{"compound": "A-type scandium(III) oxide (0001) surface", "system": "5.5 Å thick film", "method": "PBE", "ionization potential [eV]": 7.04}
{"compound": "Ge4SnSiN8", "space_group": "R3m", "method": "PBE", "average high-frequency dielectric constant": 6.620, "long-wavelength refractive index n∞ averaged over polarisation directions": 2.573}
{"compound": "InGaAlP3", "space_group": "Cm", "system": "(010) surface, 3.9 Å film", "method": "PBEsol", "nearest-neighbor distance averaged over all atoms [Å]": 2.327, "film thickness t from the outermost nuclear positions [Å]": 2.445, "minimum interatomic distance [Å]": 2.282}
{"compound": "Y4In3Cu", "space_group": "Im-3m, cubic", "method": "TPSS", "density of states within about 0.4 eV of the Fermi energy [states/eV per atom]": 0.728}